Calculated properties

At the rev-vdW-DF2 level, a substitutional Zr atom in the top layer of Ru(10-11) shows a height h of Zr above the top atoms of the bare surface of 0.40 angstrom, a deviation of the zirconium atom from the regular lattice position of 0.44 angstrom, a nearest-neighbor Zr–Ru distance of 2.65 angstrom, a Bader charge on Zr of 1.33 e and a max. host atom displacement of 0.08 angstrom.
According to rev-vdW-DF2, substitutional Zr at the Pt site 4.0 Å below the Si-terminated PtSi(011) surface (unit cell with b < a < c) has a height h of Zr above the top atoms of the bare surface of -3.54 angstrom, a deviation of the zirconium atom from the regular lattice position of 0.49 angstrom, a nearest-neighbor Zr–Si distance of 2.59 angstrom, a nearest-neighbor Zr–Pt distance of 2.83 angstrom, a Bader charge on Zr of 1.40 e and a max. host atom displacement of 0.37 angstrom.
At the rev-vdW-DF2 level, substitutional Zr at a site 1.9 Å below the Pd(100) surface shows a height h of Zr above the top atoms of the bare surface of -1.82 angstrom, a deviation of the zirconium atom from the regular lattice position of 0.11 angstrom, a nearest-neighbor Zr–Pd distance of 2.73 angstrom, a Bader charge on Zr of 1.72 e and a max. host atom displacement of 0.08 angstrom.